First-principles data

Task: estimate the vdW-DF2 result for the CuNi3 (010) surface (space group C2/m) (7.4 Å slab) (remark: doubtful: it includes the strain energy of another functional's geometry).
Answer: γ_surf 1.50 J/m2

Task: estimate the HSE06 hybrid DFT result for the AlCuCoRu (110) surface (space group F-43m) (4.1 Å slab) (remark: doubtful: it includes the strain energy of another functional's geometry).
Answer: γ_surf 1.53 J/m2

Q: What does PET-OMat-S (machine-learned potential) give for the ZrHf2CN2 (010) surface (space group Immm) (11.4 Å slab)?
A: The γ_surf is 1.28 J/m2.

Task: estimate the r2SCAN+D3(BJ) result for the RbHS (11-20) surface (space group R3m) (15.5 Å slab).
Answer: γ_surf 0.28 J/m2

Q: What does r2SCAN+SOC give for the Ga3Ru2Ca (110) surface (space group Cmcm) (6.0 Å slab) (remark: doubtful: it includes the strain energy of another functional's geometry)?
A: The γ_surf is 1.41 J/m2.

Task: estimate the r2SCAN meta-GGA result for the ordered Hf1.5Zr0.5CN (11-20) surface (space group R3m) (8.1 Å slab).
Answer: γ_surf 3.34 J/m2

Q: What does r2SCAN meta-GGA give for the (110) surface of CrCo2Ge (space group Fm-3m) (4.0 Å film) (remark: doubtful: it includes the strain energy of another functional's geometry)?
A: The γ_surf is 2.17 J/m2.

Task: estimate the WC result for the RbSb (010) surface (space group P21/c) (7.2 Å slab) (remark: doubtful: it includes the strain energy of another functional's geometry).
Answer: γ_surf 0.33 J/m2

Q: What does r2SCAN meta-GGA give for the CuRh5 (010) surface (space group C2/m) (7.5 Å slab)?
A: The γ_surf is 2.46 J/m2.

Q: What does PBEsol+SOC give for the AgCeAs2 (100) surface (space group P4/nmm) (4.0 Å slab)?
A: The γ_surf is 1.17 J/m2.

Q: What does PET-OMAD-S (machine-learned potential) give for the AuPd2Pt (11-20) surface (space group R-3m) (11.1 Å slab)?
A: The γ_surf is 1.77 J/m2.

Q: What does PET-OMAD-S (machine-learned potential) give for the α-AlNaH4 (101) surface (9.0 Å slab)?
A: The γ_surf is 0.26 J/m2.

Q: What does rev-vdW-DF2 give for the GaPtBa2 (11-20) surface (space group R3m) (6.7 Å slab) (remark: doubtful: it includes the strain energy of another functional's geometry)?
A: The γ_surf is 0.58 J/m2.

Q: What does PET-OMAD-S+D3(BJ) (machine-learned potential) give for the (110) surface of Rb2Cd2SSe2 (space group C2/m) (12.2 Å film)?
A: The γ_surf is 0.51 J/m2.

Q: What does DFT-LDA give for the BiCoRbCl6 (11-20) surface (space group P312) (13.4 Å slab) (remark: doubtful: it includes the strain energy of another functional's geometry)?
A: The γ_surf is 0.28 J/m2.

Q: What does optB88-vdW give for the (100) surface of PdAu (space group Pmma) (9.3 Å film) (remark: doubtful: it includes the strain energy of another functional's geometry)?
A: The γ_surf is 1.29 J/m2.